Computed values

Formula & System & Theory & Remark & Result \\
\hline
(OH + H)/Si(100)-(2×1) (one pair per dimer, all OH on one side of the row) & Al atom (in C6H19AlN3; bonded to 3 N, and to O of the surface) of reacted Al(NMe2)3 (turned into C6H19AlN3 (with H from the slab, on O)), coverage 0.85 per nm² & r2SCAN+rVV10 & the surface is metastable, as it has a lower form; other products may be lower & shortest bond length Al-N 1.80 Å; longest bond length Al-N 2.01 Å; bond length Al-O (to the surface) 1.72 Å; height above the adsorbate-free surface's top heavy atom 1.5 Å \\
bare, unpassivated (101̄0) AlN & surface Al atom (bonded to 3 N, and to C of the adsorbate; level with the adsorbate-free surface's top heavy atom) beside intact adsorbed CF2, coverage 1.08 per nm² & r2SCAN+rVV10 & at best metastable, as a reacted form is lower & shortest bond length Al-N 1.82 Å; longest bond length Al-N 1.91 Å; bond length Al-C (to the adsorbate) 2.14 Å \\